Computed values

1. lithium hexathiohypodiphosphate (P-3m1, #164), O on the S site, on the 6i (0.11, 0.89, 0.74) site: r2SCAN with HSE06 band edges (remark: further charges may be stable) no. of unpaired electrons for defect charge +1 1, no. of unpaired electrons for defect charge 0 0.00
2. Ge<sub>4</sub>Se<sub>9</sub> (Pca2<sub>1</sub>, #29), P on the Se site, crystallographic site 4a located at 0.18, 0.54, 0.81: r2SCAN+rVV10 with HSE06 band edges no. of unpaired electrons for defect charge +1 0.00, no. of unpaired electrons for defect charge 0 1, no. of unpaired electrons for defect charge -1 0.00
3. AuSbO<sub>3</sub> (C2/m, #12), Fe on the Sb site: r2SCAN with HSE06 band edges (remark: The perfect crystal gains by a distortion that a defect or a carrier set off in another calculation, so it is probably unstable at 0 K, and these numbers are for the undistorted form) no. of unpaired electrons for defect charge -1 2
4. monoclinic aluminium niobate, Nb vacancy: r2SCAN with HSE06 band edges no. of unpaired electrons for defect charge -5 0.00
5. SbO<sub>2</sub>F (Cc, #9), C on the O site, crystallographic site 4a located at 0.24, 0.38, 0.26: r2SCAN with HSE06 band edges (remark: further charges may be stable) no. of unpaired electrons for defect charge +4 0.00, no. of unpaired electrons for defect charge +2 0.00, no. of unpaired electrons for defect charge 0 0.00, no. of unpaired electrons for defect charge -1 1, no. of unpaired electrons for defect charge -2 0.00
6. ferroelectric LiNbO3 (R3c), Ga on Li's site: r2SCAN with HSE06 band edges (remark: further charges may be stable) no. of unpaired electrons for defect charge +2 0.00, no. of unpaired electrons for defect charge +1 1
7. Li<sub>4</sub>UO<sub>5</sub> (I4/m, #87), Mg on the Li site: r2SCAN with HSE06 band edges no. of unpaired electrons for defect charge +1 0.00, no. of unpaired electrons for defect charge 0 1
8. Hf<sub>3</sub>SiO<sub>8</sub> (I-42m, #121), Hf vacancy, crystallographic site 4d, (x, y, z) = (0, 0.5, 0.25): r2SCAN with HSE06 band edges (remark: further charges may be stable) no. of unpaired electrons for defect charge +1 1, no. of unpaired electrons for defect charge 0 0.00, no. of unpaired electrons for defect charge -1 1, no. of unpaired electrons for defect charge -3 1, no. of unpaired electrons for defect charge -4 0.00
9. Al17O21N3 (P1), Fe on Al's site, site 1a at 0.0 1.0 0.51: r2SCAN with HSE06 band edges no. of unpaired electrons for defect charge +1 2, no. of unpaired electrons for defect charge 0 5, no. of unpaired electrons for defect charge -1 4, no. of unpaired electrons for defect charge -2 3
10. CsCdAsSe<sub>3</sub> (P2<sub>1</sub>/c, #14), Li on the Cd site: r2SCAN+rVV10 with HSE06 band edges (remark: further charges may be stable) no. of unpaired electrons for defect charge 0 1, no. of unpaired electrons for defect charge -1 0.00
11. AgCuAl<sub>2</sub>O<sub>4</sub> (P-6m2, #187), F on the O site, Wyckoff position 2g (0, 0, 0.18): r2SCAN with HSE06 band edges (remark: further charges may be stable) no. of unpaired electrons for defect charge +1 0.00, no. of unpaired electrons for defect charge 0 1
12. γ-tantalum oxynitride, N antisite on the O site, on the 4i (0.36, 0, 0.79) site: r2SCAN with HSE06 band edges no. of unpaired electrons for defect charge +3 0.00, no. of unpaired electrons for defect charge +2 1, no. of unpaired electrons for defect charge +1 0.00, no. of unpaired electrons for defect charge -1 0.00